Calculated properties

gallium aluminum phosphide Ga3AlP4 [P-43m, #215], Ta incorporated on the Al sublattice, an ordered alloy / r2SCAN meta-GGA / distance from the Ta atom to its nearest neighbour, P (charge +1) 2.42 Å / displacement of the Ta atom from the lattice site (charge +1) 0.01 Å / distance from the Ta atom to its nearest neighbour, P (charge 0) 2.44 Å / displacement of the Ta atom from the lattice site (charge 0) 0.01 Å
a Si vacancy near the interface of HfO2/SiO2 on Si0.75Ge0.25(001) strained to Si, 4.5 Å into the Si0.75Ge0.25 from interface 4, the lower (001) face of Si0.75Ge0.25 against SiO2, at a site bonded to 1 Ge + 3 Si / HSE06 hybrid DFT (remark: one site in one model; includes a wider rearrangement of the stack; not converged with the cell's size; this method missed its lab check) / vertical level above valence band of Si0.75Ge0.25 (charge 0 to -1) 0.53 eV / relaxation energy after the vertical transition (charge 0 to -1) 0.19 eV / vertical level above valence band of Si0.75Ge0.25 (charge -1 to 0) 0.16 eV / relaxation energy after the vertical transition (charge -1 to 0) 0.18 eV / mass-weighted displacement ΔQ between the charge states (0/-1) 2.7 amu^½ Å
monoclinic gallium(III) oxide, Pd incorporated on the Ga sublattice, on the Ga site with 6 O neighbours at a mean 2.00 Å, net spin 0 μB at charge +1 and 1 μB at charge 0 / HSE06 hybrid DFT (remark: such values missed their lab check) / relaxation energy (charge +1, from the geometry of charge 0) 1.22 eV / Huang Rhys factor (charge +1, from the geometry of charge 0) 22 / effective phonon energy (charge +1, along the +1/0 configuration coordinate) 50 meV / relaxation energy (charge 0, from the geometry of charge +1) 1.24 eV / Huang Rhys factor (charge 0, from the geometry of charge +1) 26 / effective phonon energy (charge 0, along the +1/0 configuration coordinate) 43 meV
Ni5Al3 intermetallic [Cmmm, #65], vacancies created by randomly removing Al atoms, 6.2 per 100 lattice sites, or 17% of the Al sites, begun with parallel moments / DFT (PBEsol) / density 6.91 g/cm³ / volume change from the perfect crystal with as many sites (uncertain by 0.5 points or more) -3.8 %
OH-terminated α-cristobalite SiO2(101) with 4.9 single Si-OH groups per nm², band of the O-C stretch of CH3 bonded to O (one mode per cell) at the reacting site after the step O-H* + SiMe3(OMe) → O-SiMe2(OMe)* + CH4, 1.6 nm² cell / rev-vdW-DF2 (remark: not checked against measurements; the product may have lower forms) / infrared intensity (per cell, field normal to the surface) 56 km/mol
amorphous HfO2 on amorphous InGaZn4O7, In atom (bonded to 4 O at 2.15 to 2.28 Å; 1.9 Å from the defect's centre; 4.1 Å into the amorphous InGaZn4O7 from the interface) at an O vacancy (charge 0; 5.5 Å into the amorphous InGaZn4O7 from the interface) in a stack / HSE06 ΔSCF (remark: atoms' shifts narrowly missed their lab check; one small model of the interface) / core-level In 3d binding-energy shift (relative to the mean line inside the amorphous InGaZn4O7 without the defect) -0.05 eV
Ni/Si-terminated NiSi(010) with F at the transition state for inward diffusion, axes b < a < c, the most weakly bound atom of an adsorbed layer of 5.2 F atoms/nm² (3 per cell), with the others left on the surface, between its most stable site up to 2.15 Å deep and that 2.15 to 4.3 Å deep / rev-vdW-DF2 (remark: a whole plane shifted sideways, so it may depend on the slab's size) / largest displacement of a host atom (in the cell, from all its F atoms together) 1.55 Å / strain energy of the host lattice (in the cell, from all its F atoms together) 3.51 eV
the reaction Si2H6* + Cl* → SiH3SiH2* + HCl* on Si-terminated NbSi2(10-12) precovered with 9.1 Cl per nm², 1.53 nm² cell / RPBE//rev-vdW-DF2 (remark: not checked against measurements; the surface itself rearranges; the layer rearranges into a lower form than its reference; an adsorbed state may be short-lived; it may split as it lands; the layer rearranges into a higher form than its reference, and a lower one may exist; the layer has a lower arrangement that the search missed; the search may have missed a lower arrangement of the layer; may include a further rebuilding of the surface) / reaction energy (each species adsorbed separately) 1.55 eV
m-zirconium dioxide, C interstitial defect, net spin 1 μB at charge +3 and 0 μB at charge +2, in a metastable form at charge +3 / DD-r2SCAN (remark: one charge is never the lowest (negative U); the host also self-traps holes; such barriers missed their lab check, and real ones can be far lower) / Marcus capture barrier (hole capture at charge +2) 0.00 eV
Al2O3(1-102) (α phase, hydroxylated, terminal OH: 4.1 nm⁻², bridging OH: 4.1 nm⁻²), C atom (bonded to 3 H and C) of intact adsorbed acetic acid, coverage 0.82 per nm² / PBEsol ΔSCF on r2SCAN+rVV10 geometries (remark: not checked against measurements; a bond of the surface opens) / core-level C 1s binding-energy shift (relative to C bonded to 3 H and C in gaseous AcOH) -1.60 eV
the aqueous cleavage of the Ge-O bond of Ge(OH)3-OGe(OH)3 (a cluster model of GeO2) by water, no further explicit waters, etchant at 1 mol/L, direct path with no adduct / ωB97M-V/C-PCM//B3LYP-D4 (remark: this method missed its lab check) / Gibbs energy of the reactant complex relative to the separated reactants (25 °C) 4.1 kJ/mol / Gibbs energy of the transition state relative to the separated reactants (Ge-O forms, Ge-O breaks and H transfer, 25 °C) 102.4 kJ/mol / Gibbs energy of the product complex relative to the separated reactants (25 °C) 21.2 kJ/mol
amorphous In2O3, O atom (bonded to 4 In at 2.07 to 2.23 Å), defect-free, quenched sample 6 / HSE06 on r2SCAN geometries (remark: such values missed their lab check; a learned potential made the glass) / quadrupole coupling C_Q of ¹⁷O -3.27 MHz
F interstitial at the coincidence-lattice interface between NiAl(110) and N-terminated wurtzite AlN(000-1), one solute atom per 0.93 nm², matched at 8:11 surface cells, rotated by 12.4°, AlN strained by 3.7% and -2.7% / RPBE (remark: the same calculation in r2SCAN missed its lab check; an idealized interface, with no sites tried inside the AlN; a lower, rearranged form on a fracture surface isn't counted; the conductor would break within itself first; includes a transfer of charge that parted faces wouldn't have) / Rice-Wang change in the work of separation per solute atom (negative if embrittling) (solute on the AlN fracture surface) 0.81 eV
VN (vanadium mononitride) [Fm-3m, #225], (110) cleavage, cut between atomic planes 1.45 Å apart, with V and N outermost on both sides / RPBE on rescaled r2SCAN geometries (remark: not checked against measurements; a lower magnetic state may have been missed; may be of another magnetic state; in r2SCAN the structure is unstable, or nearly so, even before it's strained; may depend on the slab's thickness) / relaxed work of separation (both faces together, in the 1×1 cell) 3.14 J/m²
amorphous gallium zinc oxide with an atomic Ga:Zn ratio of 5:1, O atom (bonded to 2 Ga and 1 Zn; 3.58 Å from the defect) at interstitial H (charge +1; as a hydroxyl; nearest metals Ga at 2.4 Å, Ga at 2.4 Å, Ga at 2.8 Å, Zn at 2.9 Å and Ga at 3.0 Å) / HSE06 on r2SCAN geometries (remark: such values missed their lab check; a learned potential made the glass) / quadrupole coupling C_Q of ¹⁷O 4.28 MHz
sinoite (disilicon dinitride oxide), Mn incorporated on the Si sublattice, charge +1, spin 1, about C1 symmetry, nucleus: Mn with 1 O at 1.68 Å and 3 N at 1.75 to 1.76 Å, part of the defect and with the most spin / r2SCAN on HSE06 geometries (remark: transition-metal guests' couplings missed their lab check; the orbital term is left out, and may be large) / isotropic ⁵⁵Mn hyperfine coupling a -71.2 MHz / axial ⁵⁵Mn hyperfine coupling b (A∥ = a + 2b) -25.7 MHz
individual S atom on an uncovered TaC(100) substrate / r2SCAN+rVV10 / distance to the nearest Ta atom (at its lowest site) 2.19 Å / height above the clean surface's outermost atom (at its lowest site) 2.58 Å / Bader charge (at its lowest site) -0.82 e / magnitude of its Hirshfeld spin moment (at its lowest site) 0.00 μB
Al(C2H5)2Cp adsorbed on Al-terminated Ni2Al3(10-11) / detailed balance with unit sticking on rev-vdW-DF2 (remark: this method missed its lab check on binding energies; an adsorbate's ring lies on the surface, and has nearly left its metal; some starts fell apart, so it may be short-lived) / log10 of the desorption rate constant in s⁻¹ (200 °C) -3.1 / log10 of the desorption rate constant in s⁻¹ (300 °C) 0.7 / log10 of the desorption rate constant in s⁻¹ (400 °C) 3.4
IrSi (iridium monosilicide) [Pnma, #62], vacancy-mediated Ti diffusion, on Ir's site, paired with a vacancy of Ir, axes b < a < c / r2SCAN meta-GGA (remark: not checked against measurements) / solute-vacancy binding energy (positive if they attract) 0.22 eV
amorphous mixed oxide of indium, gallium and zinc in the atomic proportions 4:2:3, metal with the most spin at an O vacancy holding one H (charge 0; with one electron trapped on metals) / HSE06 on r2SCAN geometries (remark: not checked against measurements; a learned potential made the glass; this method's Ga and In couplings were 30 to 70% too small in two measured radicals; the isotropic part lacks core polarization; such forms are almost never the stable ones; most sites may ionize in a larger cell; some sites have a separate and much higher structure than the next lower charge's) / isotropic ¹¹⁵In hyperfine coupling (mean over 8 sites where that is In) 4129 MHz / isotropic ¹¹⁵In hyperfine coupling (lowest of 8 sites where that is In) 2384 MHz / isotropic ¹¹⁵In hyperfine coupling (highest of 8 sites where that is In) 6876 MHz / scatter (1σ) of the isotropic ¹¹⁵In hyperfine coupling (over 8 sites where that is In) 1702 MHz / isotropic ¹¹⁵In hyperfine coupling (mean over the 3 sites where it's bonded to 3 O) 5121 MHz / isotropic ¹¹⁵In hyperfine coupling (mean over the 3 sites where it's bonded to 4 O) 4053 MHz
zinc-blende aluminum arsenide, C incorporated on the As sublattice neighboring Te incorporated on the As sublattice, charge 0, Cs symmetry, local vibrational mode: the 2nd highest of 13 found about its light atoms / r2SCAN meta-GGA (remark: further local modes may be missing) / share of the mode's kinetic energy (on the defect's C) 0.83 / share of the mode's kinetic energy (on an Al 2.03 Å from the defect's C, the higher in share of 2 such) 0.08 / share of the mode's kinetic energy (on an Al 2.03 Å from the defect's C, the lower in share of 2 such) 0.07 / angle of the motion from a ⟨110⟩ direction (for the defect's C) 1 degrees
the reaction AlH3(N(CH3)3)* → AlH2(N(CH3)3)* + H* on Al-terminated Al3Ta(110) precovered with 5.7 I per nm², 1.4 nm² cell / RPBE//rev-vdW-DF2 (remark: the layer rearranges into a higher form than its reference, and a lower one may exist; an adsorbed state may be short-lived) / activation barrier from the adsorbed reactant 0.38 eV
amorphous indium zinc oxide with an atomic In:Zn ratio of 1:2, O atom (bonded to 2 In and 2 Zn; 2.08 Å from the defect) at an O vacancy holding two H (charge +2; as one H on metal and a hydroxyl; the missing O was bonded to 1 In and 3 Zn; nearest metals Zn at 1.7 Å, In at 1.9 Å, Zn at 2.2 Å, Zn at 2.7 Å and In at 3.3 Å) / HSE06 on r2SCAN geometries (remark: such values missed their lab check; a learned potential made the glass) / quadrupole coupling C_Q of ¹⁷O 1.44 MHz
gaseous TiClBr2, name: dibromochlorotitanium / G0W0@ωB97X-D3(BJ)//ωB97X-D3(BJ) (remark: not checked against measurements) / binding energy of occupied level 1 (counted from the highest, with levels of like energy grouped) 9.6 eV / binding energy of occupied level 2 (counted from the highest, with levels of like energy grouped) 11.0 eV / binding energy of occupied level 3 (counted from the highest, with levels of like energy grouped) 11.5 eV / binding energy of occupied level 4 (counted from the highest, with levels of like energy grouped) 11.5 eV / binding energy of occupied level 5 (counted from the highest, with levels of like energy grouped) 11.7 eV / binding energy of occupied level 6 (counted from the highest, with levels of like energy grouped) 12.2 eV